{"compound": "LaScAlBiO6", "space_group": "#6", "method": "GGA-PBEsol", "calculated band-gap energy [eV]": 1.92}
{"compound": "copper zinc oxide CuZnO2", "space_group": "#160", "method": "GGA-PBEsol", "calculated band-gap energy [eV]": 0.00}
{"compound": "Na2Mn3VO8", "space_group": "R-3m", "system": "at 8 GPa", "method": "TPSS", "density of electronic states g(E) within roughly 0.4 eV on either side of the Fermi level [states/eV per atom]": 0.473, "near-E_F spin polarization [%]": -1.18, "maximum site-projected spin moment [μ_B]": 2.534}
{"compound": "ordered Sn0.5Ge0.25Si0.25", "space_group": "#160", "method": "r2SCAN+D3(BJ)", "mean atomic volume [Å³/atom]": 27.9}
{"compound": "AgGaSn intermetallic", "space_group": "#107", "system": "biaxially strained by +2% in the (001) plane", "method": "GGA-PBEsol", "ε_zz (z normal to the (001) plane) [%]": -3.035}
{"compound": "PbO", "system": "sheet, -2.4% uniaxial strain in its plane, at right angles to a shortest lattice vector", "method": "GLLB-SC", "hole effective mass (harmonic mean over directions) [m₀]": 1.953}
{"compound": "AuAl2 intermetallic", "space_group": "#225", "system": "with the lattice vectors of AuGa2", "method": "GGA-PBE", "mean NN distance [Å]": 2.687, "avg. NN distance at the Al site (4 neighbors) [Å]": 2.687}
{"compound": "Pb3CGe2", "space_group": "#156", "method": "LDA", "remark": "doubtful: it includes the strain energy of another functional's geometry", "formation energy per atom [eV per atom]": 0.86}
{"compound": "tantalum titanium carbide Ta3Ti2C5", "space_group": "#12", "system": "uniaxial strain ∥ [010]: +1.5%", "method": "AM05", "density of electronic states g(E) within roughly 0.2 eV on either side of the Fermi level [states/eV per atom]": 0.306}
{"compound": "tantalum carbide TaC", "space_group": "#194", "experiment": "TaC (Fm-3m): formation enthalpy = -34.6 kcal/mol (298 K)", "method": "MACE-MPA-0 (machine-learned potential)", "formation energy per atom [eV per atom]": -0.35}
{"compound": "CuPt-ordered In0.5Ga0.5Sb", "space_group": "#160", "method": "optB86b-vdW", "remark": "doubtful: it includes the strain energy of another functional's geometry", "formation energy per atom [eV per atom]": -0.06}
{"compound": "molybdenum boride MoB2", "space_group": "#194", "experiment": "MoB2 (phase not stated): formation enthalpy = -23 kcal/mol (298 K)", "method": "MACE-MPA-0 (machine-learned potential)", "formation energy per atom [eV per atom]": -0.37}
{"compound": "cubic Ag2O", "method": "r²SCAN", "lowest optical phonon frequency at Γ (imaginary shown as negative) [cm-1]": 45.00}
{"compound": "strontium bismuth niobium oxide Sr2BiNbO6", "space_group": "#123", "method": "WC", "density of electronic states g(E) within roughly 0.2 eV on either side of the Fermi level [states/eV per atom]": 0.122}
{"compound": "holmium nickel phosphide Ho3Ni2P6", "space_group": "#139", "method": "GGA-PBE", "mean atomic volume [Å³/atom]": 18.3}
{"compound": "SnCSi2O8", "space_group": "#156", "system": "4.5 GPa", "method": "GGA-PBE", "calculated band-gap energy [eV]": 3.02}
{"compound": "ZrTi2Si2Ge", "space_group": "#65", "system": "uniaxial strain ∥ [100]: -0.75%", "method": "rSCAN", "calculated band-gap energy [eV]": 0.00}
{"compound": "ordered PbGe0.5Sn0.5", "space_group": "#156", "method": "PET-OMat-S (machine-learned potential)", "elastic stiffness coefficient c44 [GPa]": 6.95}
{"compound": "hafnium cobalt palladium silicide HfCoPdSi2", "space_group": "#119", "method": "TPSS", "remark": "doubtful: it includes the strain energy of another functional's geometry", "formation energy per atom [eV per atom]": -0.69}
{"compound": "CdZn2S2Se", "space_group": "#156", "method": "PET-OMat-S+D3(BJ) (machine-learned potential)", "formation energy per atom [eV per atom]": -0.73}
{"compound": "copper indium gallium oxide Cu2InGaO4", "space_group": "#164", "system": "uniaxial strain ∥ [0001]: +1%", "method": "WC", "calculated band-gap energy [eV]": 0.39}
{"compound": "hexagonal close-packed Ir", "system": "biaxially strained by -1% in the (0001) plane", "method": "MEAM (force field)", "total energy per atom referenced to zero strain [meV per atom]": 7.787, "mean biaxial stress (tension positive) [GPa]": -9.040}
{"compound": "lanthanum iron aluminum oxide La2FeAlO6", "space_group": "#123", "method": "r²SCAN", "density of electronic states g(E) within roughly 0.2 eV on either side of the Fermi level [states/eV per atom]": 0.095, "near-E_F spin polarization [%]": -37.28}
{"compound": "ordered HfGe0.5Si1.5", "space_group": "#5", "method": "r²SCAN", "mass per unit volume [g/cm^3]": 8.690, "mean NN distance [Å]": 2.644, "lattice parameter a [Å]": 5.073, "cell parameter along the b axis [Å]": 8.676, "c [Å]": 5.127, "interaxial angle β in the conventional cell [deg]": 119.5}
{"compound": "silver chromium telluride AgCrTe2", "space_group": "#160", "method": "GGA-PBE", "lattice parameter a [Å]": 4.110, "c [Å]": 21.73, "mass per unit volume [g/cm^3]": 6.503, "mean NN distance [Å]": 2.744, "minimum first-shell distance around Ag [Å]": 2.715, "longest Ag–X distance (X = first-shell neighbor) [Å]": 3.140}
{"compound": "ScAlPAs", "space_group": "#9", "method": "GGA-PBEsol", "avg. NN distance at the Sc site (4 neighbors) [Å]": 2.590}
{"compound": "calcium manganese arsenide CaMn2As2", "space_group": "#164", "system": "biaxially strained by -1% in the (0001) plane", "method": "GGA-PBEsol", "remark": "doubtful", "density of electronic states g(E) within roughly 0.2 eV on either side of the Fermi level [states/eV per atom]": 0.338}
{"compound": "W2Nb2Se7Te", "space_group": "#6", "system": "biaxially strained by +1.5% in the (001) plane", "method": "PBE+D3(BJ)", "mean atomic volume [Å³/atom]": 21.4}
{"compound": "magnesium tin oxide Mg2SnO3", "space_group": "#71", "method": "GGA-PBE", "mass per unit volume [g/cm^3]": 4.879, "mean NN distance [Å]": 2.138, "lattice parameter a [Å]": 3.137, "cell parameter along the b axis [Å]": 4.677, "c [Å]": 9.989, "avg. NN distance at the Sn site (6 neighbors) [Å]": 2.462}
{"compound": "manganese bismuth bromide Mn2BiBr", "space_group": "#156", "method": "GGA-PBE", "lattice parameter a [Å]": 4.191, "c [Å]": 6.577, "mass per unit volume [g/cm^3]": 6.617, "mean NN distance [Å]": 2.874}
{"compound": "cadmium tin oxide CdSnO2", "space_group": "#99", "system": "with the lattice vectors of MgSnO2", "method": "PBE+D3(BJ)", "hole effective mass (harmonic mean over directions) [m₀]": 1.064}
{"compound": "NiIn2 intermetallic", "space_group": "#164", "method": "PET-OMat-S (machine-learned potential)", "lowest optical phonon frequency at Γ (imaginary shown as negative) [cm-1]": 55.94}